Computed values

crystal & space group & case & functional & remark & result \\
\hline
AlInWO6 & P312, no. 149 & +1% biaxial strain in the (10-10) plane & BEEF-vdW & - & ΔE vs. the undeformed cell 2.350 meV atom⁻¹; average in-plane stress (tensile positive) 3.690 GPa \\
tetragonal FeCo$_2$Sb & No. 139 & (001) biaxial strain, ε$_∥$ = -1.5%, ε$_⊥$ = 0 & CHGNet 0.3.0 (machine-learned potential) & without LO-TO splitting & highest optical phonon frequency at Γ 195 cm-1 \\